Computed values

At the DFT-PBEsol level, Sr3Ca5 (R-3m, No. 166) shows a density of electronic states g(E) within roughly 0.2 eV on either side of the Fermi level of 1.212 states/eV per atom, an isotropic shear modulus μ (Hill approximation) of 7.68 GPa, a Hill Young's modulus E_H of 19.77 GPa, a C11 of 31.13 GPa, a C12 of 9.46 GPa and a C13 of 6.45 GPa.

At the PBEsol+D3(BJ) level, Cs2CdGeS2O2 (C2) (remark: doubtful: it includes the strain energy of another functional's geometry) shows a formation energy of -1.31 eV/atom.

At the DFT-PBEsol level, Zr2TiNbN4 (P4mm) shows a density of electronic states g(E) within roughly 0.2 eV on either side of the Fermi level of 0.362 states/eV per atom, an isotropic shear modulus μ (Hill approximation) of 164.5 GPa, a Hill Young's modulus E_H of 413.4 GPa, a C11 of 505.0 GPa, a C12 of 229.6 GPa and a C13 of 125.2 GPa.

At the MS0 level, Bi substituting for Se (Bi_Se) (site 2 of 3) in a sheet of NiTa2Se6 (substitution level 1/18) shows a density of electronic states g(E) within roughly 0.4 eV on either side of the Fermi level of 0.245 states/eV per atom.